Computed values

Beᵢ in BeSeO₃·H₂O (space group P2₁2₁2₁) (under the most favorable growth conditions for the defect) was studied in r²SCAN with HSE06 band edges, where its formation energy with Fermi level in mid gap equals 3.89 eV.
V(S) in chalcopyrite AgAlS₂ (space group I4̄2d) was studied in DD-RSH-CAM, where its transition level above valence band (+2/0) equals 1.55 eV, its transition level below conduction band (+2/0) equals 2.30 eV, its transition level above valence band (0/-1) equals 3.14 eV and its transition level below conduction band (0/-1) equals 0.71 eV.
Within DFT (r2SCAN), a (111̄)-oriented surface of SrP₂ (space group P2₁/c) (P-terminated, with P and Sr beneath, from the bulk band edges) is found to have an ionization energy of 3.57 eV.
A (100)-oriented surface of SrAl₂O₄ (space group C2) (Al₂O₂-terminated, with O beneath, from the bulk band edges) was studied in DFT (r2SCAN), where its ionization energy equals 7.28 eV.